Compound, System, Functional, Remark, log10 of the uptake selectivity for Ru(0001) over HfO2 (ratio of rates) at 150 °C
bare Ru(0001) surface relative to amorphous HfO2 with 6.7 OH nm⁻², "initial uptake of tetrakis(dimethylamido)hafnium after the inhibitor butylamine (100 Pa; a full layer wherever it stays), P_prec = 10 Pa", transition-state theory on r2SCAN+rVV10 (no better than guessing on published processes), "this method missed its lab check on sticking probabilities; first steps on ideal surfaces, not a film's selectivity; one patch of a glass that a learned potential made; this approach missed its lab check on selectivity; uptake on Ru(0001) may be too high", -10.5